tetragonal Ca$_{2}$Na$_{2}$SeTeF$_{2}$ (#99) by HSE06 -> electron band mass 0.31 m_e
rhombohedral ScAs$_{3}$Se$_{6}$ (#160) by LDA -> electron band mass 0.16 m_e